Calculated properties

Task: estimate the ωB97M-V//r²SCAN+rVV10 result for the etch reaction AlF3(s) + 3 HCOOH(g) → Al(HCOO)3(g) + 3 HF(g) of bulk solid AlF3 in R-3c (remark: only r2SCAN+rVV10 has a lab check's verdict).
Answer: ΔE_overall per atom removed 3.07 eV

Task: estimate the HSE06-D3(BJ)//r²SCAN+rVV10 result for the etch reaction HfO2(s) + 4 CH3COOH(g) → Hf(CH3COO)4(g) + 2 H2O(g) of bulk solid HfO2 in P21/c (remark: only r2SCAN+rVV10 has a lab check's verdict).
Answer: ΔE_overall per atom removed 0.61 eV

Task: estimate the RPBE//r²SCAN+rVV10 result for the etch reaction MgF2(s) + HCl(g) → MgFCl(g) + HF(g) of bulk MgF2 in P42/mnm (remark: only r2SCAN+rVV10 has a lab check's verdict).
Answer: ΔE_overall per atom removed 2.86 eV

Q: What does HSE06-D3(BJ)//r²SCAN+rVV10 give for the etch reaction HfF4(s) + CH4(g) → HfF3(CH3)(g) + HF(g) of bulk solid HfF4 in C2/c (remark: only r2SCAN+rVV10 has a lab check's verdict)?
A: The ΔE_overall per atom removed is 4.53 eV.

Q: What does ωB97M-V//r²SCAN+rVV10 give for the reaction Zr* + 4 F* + 3 Sn(acac)2(g) → Zr vacancy + ZrF(acac)3(g) + 3 SnF(acac)(g) at a top Zr atom (originally bonded to 6 F) on β-ZrF4 (100) facet (1.54 nm² surface cell) (remark: r2SCAN+rVV10 missed its lab check on which materials etch)?
A: The ΔE_overall per atom removed is 2.63 eV.

Task: estimate the ωB97M-V//r²SCAN+rVV10 result for the etch reaction ScF3(s) + 2 HNMe2(g) → ScF(NMe2)2(g) + 2 HF(g) of bulk solid ScF3 in Pm-3m (remark: only r2SCAN+rVV10 has a lab check's verdict).
Answer: ΔE_overall per atom removed 6.43 eV

Task: estimate the rev-vdW-DF2//r²SCAN+rVV10 result for the etch reaction 1/2 Al2O3(s) + 3 HCl(g) + TMEDA(g) → AlCl3(TMEDA)(g) + 1.5 H2O(g) (TMEDA = tetramethylethylenediamine) of bulk solid Al2O3 in R-3c (remark: only r2SCAN+rVV10 has a lab check's verdict).
Answer: ΔE_overall per atom removed -0.34 eV

Q: What does rev-vdW-DF2//r²SCAN+rVV10 give for the reaction Hf* + 4 Cl* + 4 H2(g) → Hf vacancy + HfH4(g) + 4 HCl(g) at a top Hf atom (originally bonded to 4 O and 3 Cl) on HfO2(-111) (monoclinic, chlorinated surface, 9.2 Cl/nm²) (1.31 nm² surface cell) (remark: r2SCAN+rVV10 missed its lab check on which materials etch; includes the strain of a crowded layer; may include a rearrangement of the surface)?
A: The ΔE_overall per atom removed is 9.36 eV.